Calculations on gas-phase ligand exchange between MoBr₄ and BH₃ to form MoHBr₃ and BH₂Br with PW6B95-D3(BJ)//ωB97X-D3(BJ) (remark: not checked against measurements) yield a reaction enthalpy at 298 K of 33.4 kJ/mol.
With ωB97M-V/SMD//B3LYP-D4, we obtain for H₃PO₄-mediated Si–O bond scission in the SiO₂ model cluster SiF₃-OSi(OH)₂F in water (1 M etchant, 3 more waters treated explicitly, associative channel) (remark: this method missed its lab check) a Gibbs energy of the fourth transition state relative to the separated reactants (Si-O breaks and H transfer, 25 °C) of 36.4 kJ/mol and a Gibbs energy of the product complex relative to the separated reactants (25 °C) of 25.7 kJ/mol.
Calculations on one Ru atom on free-standing graphene with a single C vacancy with HSE06+rVV10 on r²SCAN+rVV10 geometries (remark: not checked against measurements; leaving the opening costs more) yield a barrier to pass through the sheet from where it lands of 4.21 eV.
Calculations on vacant O site near the boundary between non-crystalline HfO₂ and non-crystalline InGaZn₄O₇ (within non-crystalline InGaZn₄O₇, 0.6 Å from interface no. 1) with r2SCAN (remark: one site in one model; one charge is only metastable; the glass itself may hold the carrier; a nearby site is lower; a lower state of another sort isn't counted; includes a wider rearrangement of the stack; a lower structure may be missing; the same calculation in HSE06 missed its lab check) yield a transition level above valence band of amorphous InGaZn4O7 (+2/0) of 1.98 eV.
With HSE06 (relaxed in HSE06), we obtain for a defect of charge +2 consisting of holes self-trapped as a peroxide in an amorphous oxide of indium, gallium and zinc in the atomic ratio 2:1:3 (within a few Å of an O site at the valence band maximum, originally coordinated to four Zn atoms at 1.88, 1.91, 1.93 and 1.99 Å) (remark: a learned potential made the glass; not checked against measurements, and a related check on crystals missed; one site in one model) an effective correlation energy U of -0.49 eV.
Calculations on the gas-phase dissociative ionization e⁻ + Cu(OiPr) → Cu⁺ + OiPr + 2 e⁻ with r²SCAN-D4//ωB97X-D3(BJ) (remark: not checked against measurements) yield a thermochemical threshold energy at 0 K of 10.92 eV.
Calculations on the gas-phase dissociative ionization e⁻ + MoO2(NMe2) → MoO2⁺ + NMe2 + 2 e⁻ with CCSD(T)//ωB97X-D3(BJ) (remark: not checked against measurements; some of this molecule's thresholds have a large triples correction) yield a thermochemical threshold energy at 0 K of 12.49 eV.
Calculations on V_Ru at a basal-plane edge dislocation with an ⟨a⟩ Burgers vector in hexagonal Ru (ruthenium metal) in No. 194 (Burgers vector b = 1/3⟨11-20⟩, dislocation line ∥ ⟨1-100⟩, glide plane (0001), defect spacing along the line 9.3 Å) with r²SCAN on PBEsol geometries (remark: this method missed its lab check in other metals) yield a binding energy to the dislocation (positive if they attract) of 2.06 eV.
Calculations on an O atom (bonded to 2 Si of the surface) of reacted RuO4 (split into O2Ru (on Si) and 2 × O (on Si)) on Si(100)-(2×1) with every dimer capped by one OH and one H, the OH groups aligned on one side of the row (adsorbate coverage of 0.85 per nm²) with PBEsol ΔSCF on r²SCAN+rVV10 geometries (remark: its lab check passed, but had no case like this; other products may be lower) yield a core-level O 1s binding energy (from the vacuum level of the adsorbate-free surface, calibrated to one measured line) of 535.63 eV.
With scalar-relativistic r²SCAN, we obtain for the chromium–hafnium neutral-atom pair in isolation (lowest-energy state found, classical scattering from the repulsive branch, as a function of c.m. collision energy) (remark: not checked against measurements) a momentum-transfer cross section (at 100 eV) of 3.82 Å², a momentum-transfer cross section (at 300 eV) of 2.52 Å², a momentum-transfer cross section (at 1000 eV) of 1.48 Å² and a momentum-transfer cross section (at 3000 eV) of 0.807 Å².
Calculations on the dissociation of gaseous InO₂⁺ into InO and O⁺ with ωB97M-V//ωB97X-D3(BJ) (remark: not checked against measurements; a ground state's spin is unsure; spin-contaminated) yield a dissociation energy at 0 K of 6.57 eV.
With scalar-relativistic CCSD(T), we obtain for an isolated pair of neutral N and Zr atoms (lowest electronic state found, relative to the separate atoms) (remark: not checked against measurements) an interaction energy (0.3 Å apart) of 2316.8 eV, an interaction energy (0.35 Å apart) of 1579.2 eV, an interaction energy (0.4 Å apart) of 1110.8 eV, an interaction energy (0.45 Å apart) of 805.1 eV, an interaction energy (0.5 Å apart) of 598.8 eV and an interaction energy (0.6 Å apart) of 346.9 eV.
With rev-vdW-DF2//r²SCAN+rVV10, we obtain for the reaction O-H* + MoOCl4 → O-MoCl4(OH)* on 4H-SiC(0001), with one OH on each top Si atom (0.98 nm² cell) (remark: r2SCAN+rVV10 missed its lab check on barriers; a lower path may exist; an electron probably moves on adsorption; on the hexagonally stacked one of this polytype's two terraces) an activation barrier (from the adsorbed state) of 1.31 eV.
Calculations on gaseous Ru(Me-amd)2(CO) (name: carbonylbis(N,N'-dimethylacetamidinato)ruthenium) with ωB97X-D3(BJ) yield a largest N-Ru-N angle of 166 degrees.
Calculations on CoSn-type RhPb with LAK (remark: not checked against measurements; the lattice has imaginary phonons at 295 K in one or more functionals) yield a ballistic conductance per area (across the (0001) plane) of 0.839 ×10¹⁵ S/m², a ballistic conductance per area (across the (10-10) plane) of 0.243 ×10¹⁵ S/m², a ballistic conductance per area (across the (11-20) plane) of 0.248 ×10¹⁵ S/m², a ballistic conductance per area (across the (10-11) plane) of 0.639 ×10¹⁵ S/m² and a ballistic conductance per area (mean over all planes) of 0.485 ×10¹⁵ S/m².
Calculations on aqueous-phase Ge–O bond scission by HF + H₃O⁺ in the GeO₂ model cluster Ge(OH)₃-OGeH₃ (3 additional explicit water molecules, 1 M preassociated etchant, associative pathway) with ωB97M-V/SMD//B3LYP-D4 (remark: this method missed its lab check) yield a gas-phase electronic part of the Gibbs energy barrier at 25 °C of -88.8 kJ/mol, a continuum solvation part of the Gibbs energy barrier at 25 °C of 55.1 kJ/mol, a zero-point part of the Gibbs energy barrier at 25 °C of 10.3 kJ/mol, a thermal enthalpy part of the Gibbs energy barrier at 25 °C of -3.3 kJ/mol and an entropic (-TΔS) part of the Gibbs energy barrier at 25 °C of 64.3 kJ/mol.
Calculations on a single Co adatom on the Cu(111) surface with transition-state theory on PBEsol with r²SCAN+rVV10's prefactor (remark: the same calculation in r2SCAN+rVV10 missed its lab check on barriers; only a scale, as the barrier is under 3 kT) yield a rate per path of hopping in the easiest direction (25 °C) of 3e+11 s⁻¹, a rate per path of hopping in the easiest direction (100 °C) of 4.4e+11 s⁻¹, a rate per path of hopping in the easiest direction (250 °C) of 6.9e+11 s⁻¹ and a rate per path of hopping in the easiest direction (400 °C) of 8.9e+11 s⁻¹.
With rev-vdW-DF2, we obtain for N2 adsorbed on bare C54-TiSi2(001) (coverage 0.64 per nm², intact) (remark: may include a relaxation of the slab itself; the thin slab distorts; the surface is metastable, as it has a lower form; a bond of the surface opens) a shortest bond from adsorbate N to surface Ti of 2.05 Å.
With HSE06, we obtain for hexagonal TiAs (titanium monoarsenide) in No. 194 (r2SCAN lattice parameters and atomic positions) a ballistic conductance per area (across the (0001) plane) of 0.243 ×10¹⁵ S/m², a ballistic conductance per area (across the (10-10) plane) of 0.306 ×10¹⁵ S/m², a ballistic conductance per area (across the (11-20) plane) of 0.315 ×10¹⁵ S/m² and a ballistic conductance per area (across the (10-11) plane) of 0.304 ×10¹⁵ S/m².
Calculations on the reaction H* + H* → H2(g) (recombinative desorption) at neighbouring atoms of two dimers in one row (Si-H and Si-H) on otherwise adsorbate-free Si(001) 2×1 surface with one Sb atom in the subsurface directly under the adsorption site (cell cross-section 2.36 nm² parallel to the surface) with rev-vdW-DF2//r²SCAN+rVV10 (remark: not checked against measurements) yield a reaction energy (to the separated products) of 1.73 eV, a reaction energy (to the adsorbed products, before desorption) of 1.66 eV and a desorption energy of the gaseous product of 0.07 eV.
Calculations on single Mg atom on free-standing ML 1H-MoSe₂ with a pair of nearest-neighbour vacant Se columns with RPBE on r²SCAN+rVV10 geometries (remark: not checked against measurements; assumes that the spin changes freely; leaving the opening costs more) yield a barrier to pass through the sheet from where it lands of 0.76 eV and a barrier to pass through the sheet from its deepest site of 0.92 eV.
Calculations on carbon substituting for selenium (CSe) in wurtzite cadmium(II) selenide with DD-RSH-CAM (remark: a further charge may be stable) yield a highest stable charge of 3 e.
Calculations on the reaction Cu(P(CH3)3)(acac)(g) + 3 Al(CH3)3(g) → CuAl2(s) + Al(acac)(CH3)2(g) + P(CH3)3(g) + 7/3 CH3CCH(g) + 35/6 H2(g) (acac: acetylacetonate) with rev-vdW-DF2 (remark: this method missed its lab check, putting depositions too far uphill) yield an electronic reaction energy of 3.77 eV, a reaction free energy with each gas at 1 bar (200 °C) of -0.18 eV, a reaction free energy with each gas at 1 bar (300 °C) of -0.80 eV and a reaction free energy with each gas at 1 bar (400 °C) of -1.43 eV.
With ωB97X-D3(BJ), we obtain for gaseous CFClI (name: chlorofluoroiodomethyl radical) a C-F distance of 1.329 Å, a C-Cl distance of 1.706 Å, a C-I distance of 2.072 Å, a Cl-C-F angle of 113 degrees, a Cl-C-I angle of 118 degrees and a F-C-I angle of 115 degrees.
Calculations on AlCl + H → Al + HCl (all species adsorbed on Rh(111)) with harmonic transition-state theory on optB88-vdW//rev-vdW-DF2 (remark: the same calculation in rev-vdW-DF2 missed its lab check on barriers) yield a log10 of the forward rate constant in s⁻¹ (200 °C, per site at unit coverages) of -7.7, a log10 of the forward rate constant in s⁻¹ (300 °C, per site at unit coverages) of -3.9, a log10 of the forward rate constant in s⁻¹ (400 °C, per site at unit coverages) of -1.2 and a log10 of the backward rate constant in s⁻¹ (300 °C, per site at unit coverages) of 12.8.
With HSE06 on r²SCAN+rVV10 geometries, we obtain for wurtzite GaN with Mg on 16.7% of the cation sites and Zr on 16.7% of the cation sites ((0001) film at -2% biaxial strain, one quasi-random Ga32Mg8Zr8N48 cell) (remark: this method missed its lab check) a calculated band gap (counting any defect levels) of 2.96 eV.
With PBEsol, we obtain for polar orthorhombic (Pca21) ZrO2 with Ga on 6.25% of the cation sites and compensating vacancies on 1.56% of the O sites ((111) film at -1% biaxial strain, one quasi-random Zr30Ga2O63 cell, single domain, axis 1 the long one and 3 along the polarization as counted from fluorite) (remark: not checked against measurements; the polar phase is strongly distorted) an elastic constant C44 of 51 GPa, an elastic constant C55 of 52 GPa and an elastic constant C66 of 66 GPa.
Calculations on cobalt diffusing interstitially in cubic HfN (hafnium mononitride) in No. 225 with optB86b-vdW on r²SCAN geometries (remark: not checked against measurements) yield a migration barrier (in all three dimensions) of 0.22 eV, a solution energy at the highest saddle (against bulk Co) of 6.66 eV, an energy of the true interstitial above the lowest form, where it takes a host atom's site of 0.07 eV and a migration barrier as a true interstitial, never resting on a host atom's site of 0.16 eV.
Calculations on a surface Mo atom (bonded to 10 Mo, and to 2 C of the adsorbate; 0.2 Å above the adsorbate-free surface's top heavy atom) beside intact adsorbed pyrrole on bare Mo(110) (coverage 0.89 per nm²) with r²SCAN ΔSCF on r²SCAN+rVV10 geometries (remark: its lab check passed, but had no case like this) yield a core-level Mo 3d5/2 binding energy (from the Fermi level, calibrated to one measured line) of 227.99 eV, a core-level Mo 3d5/2 binding-energy shift (relative to the substrate's own line) of 0.09 eV, an initial-state part of the Mo 3d5/2 shift (relative to the substrate's own line) of 0.23 eV and a final-state (screening) part of the Mo 3d5/2 shift (relative to the substrate's own line) of -0.14 eV.
With HSE06, we obtain for Rh on Ga's site in InGaZnO4 in P2/m (with its cations ordered, net spin 0 μB at charge +2 and 1 μB at charge +1) (remark: such values missed their lab check) a relaxation energy (charge +2, from the geometry of charge +1) of 1.01 eV, a Huang Rhys factor (charge +2, from the geometry of charge +1) of 27, an effective phonon energy (charge +2, along the +2/+1 configuration coordinate) of 32 meV, a relaxation energy (charge +1, from the geometry of charge +2) of 1.20 eV, a Huang Rhys factor (charge +1, from the geometry of charge +2) of 31 and an effective phonon energy (charge +1, along the +2/+1 configuration coordinate) of 35 meV.
With dielectric-dependent range-separated hybrid r²SCAN, we obtain for the in-layer Se interstitial defect in free-standing ML 1T-PtSe₂ (remark: the same atoms are lower as another defect; such values missed their lab check) a transition level above valence band (0/-1) of 1.79 eV, a transition level below conduction band (0/-1) of 0.69 eV and a transition level relative to the vacuum level (0/-1) of -4.66 eV.
Calculations on an O atom (bonded to 1 Ga and 3 Zn; 3.56 Å from the defect) at interstitial H (charge +1; as a hydroxyl; nearest metals Zn at 2.5 Å, Zn at 2.7 Å, Zn at 2.8 Å, Ga at 2.8 Å and Ga at 3.1 Å) in a-Ga-Zn-O (cation ratio Ga:Zn = 1:2) with r2SCAN (remark: not checked against measurements; a learned potential made the glass; includes a lasting rearrangement of the glass; without the cell's charged background, about 0.2 eV higher per unit of positive charge; with the core hole its sign may differ) yield an initial-state O 1s binding-energy shift (relative to its element's mean in the defect-free film) of 0.43 eV and an initial-state O 1s binding-energy shift (relative to the same atom without the defect) of 0.02 eV.